| formula | symmetry | theory | result |
|---|---|---|---|
| ZrTiPt | P4/nmm, #129 | HSE | elastic modulus C33 171.7 GPa; elastic modulus C44 86.04 GPa; Poisson's ratio from the Hill-averaged bulk and shear moduli 0.331; vL (polycrystal) 4.807 km/s; vt (polycrystal) 2.416 km/s; Debye temperature (elastic) 308.6 K |
| Zr₆IrPd | I4/mmm, #139 | GGA-PBEsol | elastic modulus C33 152.0 GPa; elastic modulus C44 73.62 GPa; Poisson's ratio from the Hill-averaged bulk and shear moduli 0.320; vL (polycrystal) 4.722 km/s; vt (polycrystal) 2.429 km/s; Debye temperature (elastic) 299.4 K |
| Sc₂TiGeC | P4/mmm, #123 | HSE | elastic modulus C33 321.8 GPa; elastic modulus C44 86.18 GPa; Poisson's ratio from the Hill-averaged bulk and shear moduli 0.206; vL (polycrystal) 7.466 km/s; vt (polycrystal) 4.545 km/s; Debye temperature (elastic) 591.4 K |
| AgAl₄Si | R3̄m, #166 | GGA-PBEsol | elastic modulus C33 136.8 GPa; elastic modulus C44 31.65 GPa; free-carrier plasma energy averaged over all directions 6.010 eV; ħω_p,ab 6.859 eV; unscreened plasma frequency along c 3.777 eV; direction-averaged ρλ 14.07 10⁻¹⁶ Ω m² |
| K₃ScCl₆ | R3̄, #148 | GGA-PBEsol | elastic modulus C33 21.89 GPa; elastic modulus C44 6.67 GPa; Poisson's ratio from the Hill-averaged bulk and shear moduli 0.327; vL (polycrystal) 3.519 km/s; vt (polycrystal) 1.784 km/s; Debye temperature (elastic) 192.0 K |
| Ta2RhAl3 | P63/mmc | GGA-PBEsol | elastic modulus C33 335.5 GPa; elastic modulus C44 115.5 GPa; Poisson's ratio from the Hill-averaged bulk and shear moduli 0.256; vL (polycrystal) 5.774 km/s; vt (polycrystal) 3.309 km/s; Debye temperature (elastic) 443.2 K |
| RbIrS₂ | P3̄m1, #164 | LDA | elastic modulus C33 135.1 GPa; elastic modulus C44 37.43 GPa; Poisson's ratio from the Hill-averaged bulk and shear moduli 0.284; vL (polycrystal) 4.609 km/s; vt (polycrystal) 2.530 km/s; Debye temperature (elastic) 307.5 K |
| NaAgH₃ | I4/mmm, #139 | GGA-PBEsol | elastic modulus C33 109.1 GPa; elastic modulus C44 26.92 GPa; Poisson's ratio from the Hill-averaged bulk and shear moduli 0.300; vL (polycrystal) 4.888 km/s; vt (polycrystal) 2.610 km/s; Debye temperature (elastic) 399.0 K |
| BaRh₂AsP | I4mm, #107 | GGA-PBEsol | elastic modulus C33 108.9 GPa; elastic modulus C44 39.48 GPa; free-carrier plasma energy averaged over all directions 4.138 eV; ħω_p,ab 4.167 eV; unscreened plasma frequency along c 4.079 eV; direction-averaged ρλ 14.43 10⁻¹⁶ Ω m² |
| Mo2CuC | P63/mmc | GGA-PBEsol | elastic modulus C33 280.3 GPa; elastic modulus C44 101.7 GPa; Poisson's ratio from the Hill-averaged bulk and shear moduli 0.297; vL (polycrystal) 6.388 km/s; vt (polycrystal) 3.431 km/s; Debye temperature (elastic) 490.3 K |
| MgNb₂Rh₃ | P4/mmm, #123 | GGA-PBEsol | elastic modulus C33 242.9 GPa; elastic modulus C44 95.79 GPa; free-carrier plasma energy averaged over all directions 5.798 eV; ħω_p,ab 6.148 eV; unscreened plasma frequency along c 5.026 eV; direction-averaged ρλ 7.772 10⁻¹⁶ Ω m² |
| Ta₄Ti₃ | P6/mmm, #191 | GGA-PBEsol | elastic modulus C33 268.3 GPa; elastic modulus C44 16.90 GPa; Poisson's ratio from the Hill-averaged bulk and shear moduli 0.425; vL (polycrystal) 3.995 km/s; vt (polycrystal) 1.440 km/s; Debye temperature (elastic) 189.5 K |
| TiPtSe₄ | P3̄m1, #164 | rVV10 | elastic modulus C33 43.46 GPa; elastic modulus C44 16.68 GPa; Poisson's ratio from the Hill-averaged bulk and shear moduli 0.265 |
| VWPt6 | P-6m2 | GGA-PBEsol | elastic modulus C33 473.2 GPa; elastic modulus C44 87.13 GPa; Poisson's ratio from the Hill-averaged bulk and shear moduli 0.330; vL (polycrystal) 4.763 km/s; vt (polycrystal) 2.401 km/s; Debye temperature (elastic) 326.8 K |
| Mg₂Hg₂ZnSe₅ | R3m, #160 | GGA-PBEsol | elastic modulus C33 81.21 GPa; elastic modulus C44 13.42 GPa; Poisson's ratio from the Hill-averaged bulk and shear moduli 0.361; vL (polycrystal) 3.550 km/s; vt (polycrystal) 1.657 km/s; Debye temperature (elastic) 186.5 K |
| Ta₃MoZn₂C₂ | P3m1, #156 | GGA-PBEsol | elastic modulus C33 286.9 GPa; elastic modulus C44 124.1 GPa; Poisson's ratio from the Hill-averaged bulk and shear moduli 0.249; vL (polycrystal) 5.434 km/s; vt (polycrystal) 3.143 km/s; Debye temperature (elastic) 433.2 K |
| LuScCu₂O₄ | P3̄m1, #164 | GGA-PBEsol | elastic modulus C33 353.6 GPa; elastic modulus C44 16.57 GPa; Poisson's ratio from the Hill-averaged bulk and shear moduli 0.367; vL (polycrystal) 5.535 km/s; vt (polycrystal) 2.539 km/s; Debye temperature (elastic) 358.5 K |
| BeCd₂HgTe₄ | I4̄2m, #121 | GAM | elastic modulus C33 46.69 GPa; elastic modulus C44 21.01 GPa; largest normal-mode wavenumber at the simulation cell's Brillouin-zone center 388.8 cm⁻¹; ΔE_mix vs. I4̄2m BeCd₃Te₄ and I4̄2m BeHg₃Te₄ -0.514 meV per atom; Poisson's ratio from the Hill-averaged bulk and shear moduli 0.289; vL (polycrystal) 3.060 km/s |
| LaZrCo₂Si₂ | P3̄m1, #164 | GGA-PBEsol | elastic modulus C33 185.1 GPa; elastic modulus C44 56.50 GPa; Poisson's ratio from the Hill-averaged bulk and shear moduli 0.284; vL (polycrystal) 5.603 km/s; vt (polycrystal) 3.076 km/s; Debye temperature (elastic) 395.5 K |
| ZrMoSi | P-62m | GGA-PBEsol | elastic modulus C33 252.1 GPa; elastic modulus C44 113.2 GPa; Poisson's ratio from the Hill-averaged bulk and shear moduli 0.291; vL (polycrystal) 6.542 km/s; vt (polycrystal) 3.550 km/s; Debye temperature (elastic) 463.8 K |
| Pb₃HgTe₄ | P4/mmm, #123 | GGA-PBEsol | elastic modulus C33 90.53 GPa; elastic modulus C44 9.15 GPa; Poisson's ratio from the Hill-averaged bulk and shear moduli 0.325; vL (polycrystal) 2.844 km/s; vt (polycrystal) 1.450 km/s; Debye temperature (elastic) 152.4 K |
| Al3PN2 | P3m1 | GGA-PBEsol | elastic modulus C33 306.1 GPa; elastic modulus C44 47.08 GPa; Poisson's ratio from the Hill-averaged bulk and shear moduli 0.313; calculated Vickers hardness (empirical relation) 8.265 GPa; vL (polycrystal) 8.276 km/s; vt (polycrystal) 4.316 km/s |
| Ca2Rh3Al | R-3m | GGA-PBEsol | elastic modulus C33 193.6 GPa; elastic modulus C44 36.10 GPa; free-carrier plasma energy averaged over all directions 3.757 eV; ħω_p,ab 3.591 eV; unscreened plasma frequency along c 4.069 eV; direction-averaged ρλ 16.70 10⁻¹⁶ Ω m² |
| Zr₆NiIn₂ | P6̄2m, #189 | HSE | elastic modulus C33 187.4 GPa; elastic modulus C44 66.29 GPa; Poisson's ratio from the Hill-averaged bulk and shear moduli 0.267; vL (polycrystal) 5.183 km/s; vt (polycrystal) 2.924 km/s; Debye temperature (elastic) 347.9 K |